Computed values

Task: estimate the r2SCAN result for tetragonal SrHfO<sub>3</sub> (space group I4/mcm, #140).
Answer: direction-averaged optical dielectric constant 4.084, orientationally averaged refractive index in the long-wavelength limit 2.021 and double refraction (n<sub>e</sub> − n<sub>o</sub>) 0.027

Task: estimate the r2SCAN+D3(BJ)-ATM result for Ca3AlGa2Si2NbO14 (space group C2) (+1% uniaxial strain along [100], other dimensions held).
Answer: direction-averaged optical dielectric constant 3.281 and orientationally averaged refractive index in the long-wavelength limit 1.811

Q: What does PBEsol give for Ba<sub>2</sub>CaPb<sub>3</sub>S<sub>6</sub> (space group C2/m, #12)?
A: The direction-averaged optical dielectric constant is 7.714 and the orientationally averaged refractive index in the long-wavelength limit is 2.777.

Task: estimate the PBEsol result for HgPb2I3Cl (space group Cm).
Answer: direction-averaged optical dielectric constant 4.993 and orientationally averaged refractive index in the long-wavelength limit 2.235

Q: What does r2SCAN+D3(BJ) give for Ca<sub>2</sub>SnF<sub>8</sub> (space group C2/m, #12) (+2.25% shear strain between [010] and [001])?
A: The direction-averaged optical dielectric constant is 2.166 and the orientationally averaged refractive index in the long-wavelength limit is 1.472.

Task: estimate the HLE16 result for BaScF<sub>5</sub> (space group P4/mmm, #123) (on the lattice of BaYF5).
Answer: direction-averaged optical dielectric constant 2.592, orientationally averaged refractive index in the long-wavelength limit 1.610 and double refraction (n<sub>e</sub> − n<sub>o</sub>) -0.100

Task: estimate the PBEsol result for Ba<sub>3</sub>SrHf<sub>2</sub>Se<sub>8</sub> (space group C2, #5).
Answer: direction-averaged optical dielectric constant 5.642 and orientationally averaged refractive index in the long-wavelength limit 2.375

Task: estimate the r2SCAN result for Li2CdSiSeSTe2 (space group Cm) (remark: doubtful).
Answer: direction-averaged optical dielectric constant 5.710 and orientationally averaged refractive index in the long-wavelength limit 2.389

Q: What does r2SCAN+D3(BJ)-ATM give for Zn<sub>3</sub>CdO<sub>2</sub>S<sub>2</sub> (space group C2, #5)?
A: The direction-averaged optical dielectric constant is 5.397 and the orientationally averaged refractive index in the long-wavelength limit is 2.323.

Q: What does PBEsol give for Rb<sub>2</sub>SBr<sub>4</sub>I<sub>2</sub> (space group C2/m, #12) (remark: doubtful)?
A: The direction-averaged optical dielectric constant is 6.472 and the orientationally averaged refractive index in the long-wavelength limit is 2.544.

Q: What does PBEsol+D3(BJ) give for GaSiO<sub>3</sub> (space group P-31m, #162)?
A: The direction-averaged optical dielectric constant is 3.536, the orientationally averaged refractive index in the long-wavelength limit is 1.881 and the double refraction (n<sub>e</sub> − n<sub>o</sub>) is 0.087.

Task: estimate the PBEsol result for Fr<sub>2</sub>PbCl<sub>4</sub> (space group I4/mmm, #139).
Answer: direction-averaged optical dielectric constant 3.355 and orientationally averaged refractive index in the long-wavelength limit 1.832